## La₂YSb₃ (Immm)
r²SCAN+rVV10 results
reflectivity at 450 nm: 38 %
reflectivity at 550 nm: 38 %
reflectivity at 633 nm: 37 %
reflectivity at 650 nm: 37 %

## Ba₂CaCeGd₂Cu₂Ti₂O₁₄ (P4mm)
r²SCAN+U results
average volume per atom: 12.9 A^3/atom

## Sr2Ir4ZnSn3 (P-4m2)
r2SCAN results
density of states at the Fermi level with spin-orbit coupling: 0.40 per eV per atom

## Sc₆NiRh₅ (Immm)
r2SCAN results
average volume of scandium atoms by Bader partitioning: 10.2 Å^3
average volume of nickel atoms by Bader partitioning: 19.2 Å^3
average volume of rhodium atoms by Bader partitioning: 23.3 Å^3

## Rb3LaU2Se6 (C2/m)
r²SCAN+rVV10 results
saturation magnetization: 0.18 T

## ScZrCSe (P6₃mc)
r2SCAN results
abs(CQ) for Zr: 3.85 MHz
highest Zr NQR frequency: 1.16 MHz
electric field gradient Vzz at C: 0.42 ×10²¹ V/m²
C quadrupolar asymmetry parameter ηQ: 0.00
electric field gradient Vzz at Se: 6.17 ×10²¹ V/m²
Se quadrupolar asymmetry parameter ηQ: 0.00

## Al₂TiBr₈ (Pnnm)
r²SCAN+U+rVV10 shifted to the HSE06 gap results
n (E ∥ a, λ = 589 nm): 1.89
index of refraction along b at a wavelength of 589 nm: 1.88
refractive index nc at 589 nm: 1.82

## Hf₂TcIr (Fm-3m)
r2SCAN results
density of states at the Fermi level with spin-orbit coupling: 0.13 per eV per atom